First-principles data

AuMn2FeO4 (space group Pmmm) / DFT-LDA / lattice constant a 2.952 Å / lattice constant b 4.016 Å / lattice constant c 6.989 Å / density 8.551 g/cm³ / mean distance to the nearest neighbour 1.982 Å
WTe2, sheet / GGA-PBEsol / lattice constant a 3.496 Å / mean distance to the nearest neighbour 2.713 Å / height between the outermost atoms 3.626 Å
Sr₃CrMnO₇ (space group Aea2, #41) / PBE+U / lattice constant a 5.478 Å / lattice constant b 5.478 Å / lattice constant c 20.22 Å
Ba2PbSn3O9 (space group P4/mmm), at 7.5 GPa / r2SCAN meta-GGA / lattice constant a 4.061 Å / lattice constant c 12.18 Å / density 8.119 g/cm³ / mean distance to the nearest neighbour 2.194 Å / shortest distance from Ba to its first shell of neighbours 2.872 Å / longest distance from Ba to its first shell of neighbours 2.884 Å
Cs₂SnBr₃I₃ (space group Fmm2, #42), +0.75% biaxial strain in the (001) plane / GGA-PBE / lattice constant a 11.69 Å / lattice constant b 11.81 Å / lattice constant c 11.69 Å / density 4.139 g/cm³ / mean distance to the nearest neighbour 3.067 Å / shortest distance from I to its first shell of neighbours 2.890 Å
LiScBiNbO6 (space group Pm) / GGA-PBEsol / lattice constant a 4.216 Å / lattice constant b 3.925 Å / lattice constant c 8.041 Å / density 5.615 g/cm³ / mean distance to the nearest neighbour 1.970 Å / β of the conventional cell 91.50 °
MnPtTe₂ (space group P-3m1, #164), +0.75% uniaxial strain along [11-20] / GGA-PBE / lattice constant a 4.280 Å / lattice constant c 5.548 Å / density 9.471 g/cm³ / mean distance to the nearest neighbour 2.799 Å / shortest distance from Mn to its first shell of neighbours 2.774 Å / longest distance from Mn to its first shell of neighbours 2.826 Å
MgIr₆Ga₆ (space group P6/mmm, #191), at 8 GPa / GGA-PBEsol / lattice constant a 5.330 Å / lattice constant c 7.955 Å / density 13.54 g/cm³ / mean distance to the nearest neighbour 2.517 Å / shortest distance from Ir to its first shell of neighbours 2.497 Å / longest distance from Ir to its first shell of neighbours 2.776 Å
AgF₂, 2D form / GGA-PBEsol / lattice constant a 3.870 Å / lattice constant b 5.910 Å / mean distance to the nearest neighbour 2.073 Å / height between the outermost atoms 1.794 Å
zinc-blende HfC (space group F-43m, #216), at 12 GPa / GGA-PBEsol / lattice constant a 4.888 Å / density 10.83 g/cm³ / mean distance to the nearest neighbour 2.117 Å / shortest distance from Hf to its first shell of neighbours 2.117 Å / longest distance from Hf to its first shell of neighbours 2.117 Å / change in volume -6.282 % [experimental value: HfC (cubic, Fm-3m) at ambient pressure: density 12.7 g/cm³]
CrTiCN (space group Cm, #8), -2.4% biaxial strain in the (001) plane / GGA-PBEsol / lattice constant a 4.940 Å / lattice constant b 2.919 Å / lattice constant c 5.094 Å / density 6.028 g/cm³ / mean distance to the nearest neighbour 2.025 Å / shortest distance from Ti to its first shell of neighbours 2.058 Å
Hf₄CN₃ (space group Cmmm, #65), -0.75% uniaxial strain along [010] / GGA-PBEsol / lattice constant a 6.406 Å / lattice constant b 8.970 Å / lattice constant c 3.199 Å / density 13.87 g/cm³ / mean distance to the nearest neighbour 2.239 Å / shortest distance from N to its first shell of neighbours 2.243 Å